DFT results

TaI5 adsorbed on Al-terminated Al3Ta(110) precovered with 5.7 I per nm², in-plane cell area 1.4 nm² | rev-vdW-DF2 | longest Ta-I bond length within the adsorbate: 2.73 Å